Simulation summary

crystal, system, method, remark, "core-level C 1s binding-energy shift (relative to C bonded to H, 2 C and Ru in gaseous Ru(C6H6)(chd), 1.43, 1.52 and 2.16 Å from its heavy neighbours) [eV]"
amorphous SiO₂ with 4.1 OH groups/nm², "C atom (in a molecule with no bond to the surface; bonded to H, 2 C and Ru; C-C 1.43 to 1.52 Å, C-Ru 2.18 Å; one of 4 alike) of intact adsorbed (benzene)(1,3-cyclohexadiene)ruthenium, surface coverage 0.69 nm⁻²", HSE06 ΔSCF on r2SCAN+rVV10 geometries, "not checked against measurements; one small patch, and a learned potential made the glass; the surface is metastable, as it has a lower form", 0.13